Computed values

Compound & Symmetry & System & Method & Remark & EA [eV] \\
\hline
MgPSe$_{3}$ & - & Te$_{Se}$ center in a sheet, site fraction 1/24 & HSE06 hybrid DFT & - & 3.54 \\
YBiSe(100) surface & P4/nmm & slab thickness = 4.2 Å & HSE06 hybrid DFT & - & 3.72 \\
ordered In$_{0.5}$Ga$_{0.5}$S(100) surface & P2$_{1}$/m & slab thickness = 12.7 Å & HSE06 hybrid DFT & - & 3.80 \\
KAuBr3 & C2/m & (100) surface, 16.2 Å film & HSE06 hybrid DFT & - & 5.05 \\
Hg$_{2}$Zn$_{3}$Se$_{3}$Te$_{2}$(11$\bar{2}$0) surface & R3m & slab thickness = 8.5 Å & AM05 & - & 3.84 \\
KAlS$_{2}$(001) surface & C2/c & slab thickness = 5.1 Å & MS-PBEl & doubtful: the cells may differ in a second way, such as a distortion that only some of them made, so their differences needn't come from the stated change & 1.60 \\
K$_{3}$InBr$_{4}$(100) surface & I4/mmm & slab thickness = 16.3 Å & HSE06 hybrid DFT & - & 1.71 \\
orthorhombic BaCu$_{2}$Se$_{2}$(001) surface & - & slab thickness = 5.3 Å & HSE06 hybrid DFT & - & 2.54 \\
imiterite (Ag2HgS2) & P21/c & (010) surface, 3.9 Å film & HSE06 hybrid DFT & - & 3.62 \\
NiTeO$_{4}$(110) surface & Imma & slab thickness = 8.5 Å & DFT (PBEsol) & not the ground state; doubtful: the cell isn't fully relaxed & 5.29 \\
CsAlTe$_{2}$(100) surface & I4/mcm & slab thickness = 13.5 Å & DFT (PBEsol) & - & 3.10 \\
La$_{4}$N$_{2}$O$_{3}$(010) surface & C2/m & slab thickness = 7.3 Å & HSE06 hybrid DFT & - & 1.34 \\
Pb2SnS3 & - & (100) film, about 8 Å thick ({110} on the underlying cubic axes), with Zn for the outermost Pb & r2SCAN+rVV10 & - & 4.22 \\
SnH$_{2}$F$_{2}$ & P2$_{1}$ & sheet, number of layers: 1 & HSEsol & - & 1.49 \\
In$_{3}$GaN$_{2}$As$_{2}$(010) surface & Cm & slab thickness = 9.6 Å & HSE06 hybrid DFT & - & 4.29 \\
ordered Mg$_{0.5}$Hg$_{0.5}$I & - & (11-20) film, ~8 Å thick, indexed on the ordered crystal's axes & rMS-RPBEl & - & 2.69 \\
Na$_{3}$CrO$_{4}$ & - & (100) film, ~10 Å thick, indexed on the ordered crystal's axes & HSE06 hybrid DFT & doubtful & 4.06 \\
Cs2PbSn2Te4 & C2/m & (010) surface, 8.8 Å film & DFT (PBEsol) & - & 3.59 \\
antifluorite rubidium(I) oxide(110) surface & - & slab thickness = 4.7 Å & DFT (PBEsol) & - & 1.22 \\
SrTiNiAs$_{2}$(100) surface & I$\bar{4}$m2 & slab thickness = 3.9 Å & HSE06 hybrid DFT & - & 2.98 \\
KLiZnTe$_{2}$(100) surface & I$\bar{4}$m2 & slab thickness = 8.7 Å & r2SCAN+D3(BJ)-ATM & - & 2.99 \\
K$_{2}$HgGeSe$_{4}$(100) surface & I$\bar{4}$2m & slab thickness = 7.9 Å & DFT (PBEsol) & - & 3.69 \\
SrMg$_{5}$P$_{4}$(11$\bar{2}$0) surface & P$\bar{3}$m1 & slab thickness = 6.3 Å & r2SCAN meta-GGA & - & 3.20 \\
IrPTe(010) surface & Pca2$_{1}$ & slab thickness = 6.1 Å & r2SCAN meta-GGA & - & 4.25 \\